According to ωB97X-D3(BJ), gaseous SnH3(SiH3) (name: trihydrido(silyl)tin) has a distance between the central Sn atom and a coordinating H atom of 1.702 Å, a R_Sn–Si of 2.533 Å, a H–Sn–H interatomic angle of 108 deg and a θ(H–Sn–Si) of 111 deg.

According to ωB97X-D3(BJ), the exchange reaction Sn(CH3)4(g) + AlH3(g) → SnH(CH3)3(g) + AlH2(CH3)(g) has a new Sn–H bond length in the first product of 1.72 Å, a Mayer bond order of the first product's new tin–hydrogen bond of 0.93, a net atomic charge of Sn in the first product by Hirshfeld partitioning of 0.47 e, an Al-C distance (new bond, second product) of 1.95 Å, an Al-C Mayer BO (bond formed, product 2) of 1.07 and a Hirshfeld charge of the aluminum atom in the second product of 0.52 e.

At the ωB97X-D3(BJ) level, gaseous SnHEt3⁻ (doublet, anion of: triethylhydridotin) (remark: the ion is at best metastable) shows a distance between the central Sn atom and a coordinating H atom of 1.889 Å, a shortest Sn–C bond length (central atom to ligand) of 2.205 Å, a maximum Sn–C distance (central atom to ligand) of 2.303 Å, a θ_min(C–Sn–C) of 92 deg, a largest ∠C–Sn–C of 101 deg and a minimum C-Sn-H angle of 93 deg.

According to ωB97X-D3(BJ), gaseous SnHBr⁻ (doublet, anion of: bromohydridotin) has a R_Sn–H of 1.791 Å, a R_Sn–Br of 2.659 Å and a θ(Br–Sn–H) of 92 deg.

According to ωB97X-D3(BJ), gaseous SnH2Cl2⁺ (doublet, cation of: dichlorodihydridotin) has a distance between the central Sn atom and a coordinating H atom of 1.670 Å, a distance between the central Sn atom and a coordinating Cl atom of 2.378 Å, a Cl–Sn–Cl interatomic angle of 68 deg, a θ(Cl–Sn–H) of 110 deg and a H–Sn–H interatomic angle of 132 deg.

At the ωB97X-D3(BJ) level, gaseous SnH(OH)2 (name: hydridodihydroxotin) shows a distance between the central Sn atom and a coordinating H atom of 1.737 Å, a shortest Sn–O bond length (central atom to ligand) of 1.961 Å, a maximum Sn–O distance (central atom to ligand) of 1.976 Å, a minimum H-Sn-O angle of 105 deg, a largest H–Sn–O bond angle of 111 deg and an O–Sn–O interatomic angle of 100 deg.

According to ωB97X-D3(BJ), gaseous SnH(OMe)⁻ (doublet, anion of: hydrido(methoxo)tin) has a distance between the central Sn atom and a coordinating H atom of 1.811 Å, a R_Sn–O of 2.074 Å and a θ(H–Sn–O) of 93 deg.

At the ωB97X-D3(BJ) level, gaseous SnHBr3⁺ (doublet, cation of: tribromohydridotin) shows a R_Sn–H of 1.674 Å, a shortest Sn–Br bond length (central atom to ligand) of 2.371 Å, a maximum Sn–Br distance (central atom to ligand) of 2.504 Å, a θ_min(Br–Sn–Br) of 71 deg, a largest ∠Br–Sn–Br of 111 deg and a minimum Br-Sn-H angle of 114 deg.

According to ωB97X-D3(BJ), gaseous SnH(CF3) (name: hydrido(trifluoromethyl)tin) has a R_Sn–H of 1.758 Å, a R_Sn–C of 2.248 Å and a θ(C–Sn–H) of 89 deg.

According to ωB97X-D3(BJ), gaseous SnH3(SiH3)⁺ (doublet, cation of: trihydrido(silyl)tin) has a distance between the central Sn atom and a coordinating H atom of 1.683 Å, a R_Sn–Si of 2.866 Å, a H–Sn–H interatomic angle of 118 deg and a θ(H–Sn–Si) of 97 deg.

At the ωB97X-D3(BJ) level, gaseous SnH2(iPr) (name: dihydrido(isopropyl)tin) shows a distance between the central Sn atom and a coordinating H atom of 1.725 Å, a distance between the central Sn atom and a coordinating C atom of 2.163 Å, a minimum C-Sn-H angle of 108 deg, a largest C–Sn–H bond angle of 109 deg and a H–Sn–H interatomic angle of 107 deg.

According to PBE0-D3(BJ), gaseous SnHBr3 has a Sn-H internuclear separation (center-ligand) of 1.698 Å, a Sn-Br internuclear separation (center-ligand) of 2.454 Å, a central Sn atomic charge from intrinsic atomic orbitals of 0.97 e and a QTAIM atomic charge q(Sn) at the central atom of 1.69 e.